Simulation summary

| Crystal | Symmetry | Case | Functional | Remark | Result |
|---|---|---|---|---|---|
| Ti4IrAg | P4/mmm | - | PBEsol | - | volume 15.8 Å³/atom |
| ordered Ge$_{0.4375}$Si$_{0.5625}$ | Cm, #8 | phosphorus on the silicon site (P$_\text{Si}$) (site 7 of 9), 3.7% P | r2SCAN | doubtful: the k-mesh, or the interpolation on it, may be too coarse | lattice constant a 12.97 Å; lattice constant b 3.937 Å; lattice constant c 13.47 Å |
| Ga$_{2}$SSe$_{2}$ | I4$_{1}$md, #109 | neutral missing selenium atom (v$_\text{Se}$), 30-atom cell | HSE06 | - | computed widest gap near the Fermi level 2.106 eV; computed gap between filled and empty levels 2.106 eV |
| CoPd5 | Cmmm | (100) surface, 7.6 Å film | PBEsol | - | work function 5.11 eV |